Calculated properties

1. WZ indium arsenide: G0W0@r²SCAN (with r²SCAN's spin-orbit coupling added) computed lowest direct energy gap at the G0W0 level including spin–orbit interaction 0.30 eV, computed E_g,dir − E_g (G0W0+SOC) 0.00 eV
2. AlSiTe3 (space group P-31m): G0W0@r²SCAN (with r²SCAN's spin-orbit coupling added) computed lowest direct energy gap at the G0W0 level including spin–orbit interaction 1.77 eV, computed E_g,dir − E_g (G0W0+SOC) 0.13 eV
3. ZrSe3 (space group P21/m): G0W0@r²SCAN (with r²SCAN's spin-orbit coupling added) computed lowest direct energy gap at the G0W0 level including spin–orbit interaction 1.47 eV, computed E_g,dir − E_g (G0W0+SOC) 0.24 eV
4. CaAgAsO4 (space group Cmcm): G0W0@r²SCAN (with r²SCAN's spin-orbit coupling added) computed lowest direct energy gap at the G0W0 level including spin–orbit interaction 4.62 eV, computed E_g,dir − E_g (G0W0+SOC) 0.96 eV
5. Rb2AgVS4 (space group Fddd): G0W0@r²SCAN (with r²SCAN's spin-orbit coupling added) computed lowest direct energy gap at the G0W0 level including spin–orbit interaction 2.89 eV, computed E_g,dir − E_g (G0W0+SOC) 0.09 eV
6. Ag2ZnGeTeS3 (space group P1): G0W0@r²SCAN (with r²SCAN's spin-orbit coupling added) computed lowest direct energy gap at the G0W0 level including spin–orbit interaction 1.91 eV, computed E_g,dir − E_g (G0W0+SOC) 0.00 eV
7. In2SeS2 (space group I41md): G0W0@r²SCAN (with r²SCAN's spin-orbit coupling added) computed lowest direct energy gap at the G0W0 level including spin–orbit interaction 3.16 eV, computed E_g,dir − E_g (G0W0+SOC) 0.00 eV
8. Mg6Se5S (space group C2/m): G0W0@r²SCAN (with r²SCAN's spin-orbit coupling added) computed lowest direct energy gap at the G0W0 level including spin–orbit interaction 3.78 eV, computed E_g,dir − E_g (G0W0+SOC) 0.24 eV